## bond cleavage in CH$_3$CH$_2$OH* yielding CH$_3$CH$_2$O* and H* on the (111) facet of Ir after preadsorption of 1.9 C5H4Et per nm², 1.61 nm² surface supercell
rev-vdW-DF2 results
remark: not checked against measurements
reaction energy (each species adsorbed separately): 0.17 eV

## Ni substituting for Cu at the Σ5 (310)[001] symmetric tilt grain boundary in θ-CuAl2, solute coverage 2.2 atoms/nm²
r2SCAN + Landauer transport results
remark: this method missed its lab check on pure metals' clean boundaries; may include another fault beside the boundary; may not be converged
specific resistance added to the clean boundary's: 0.023 fΩ m²
specific resistance: 0.526 fΩ m²
mean electron reflection probability: 32.7 %
Landauer conductance per area: 0.6222 ×10¹⁵ S/m²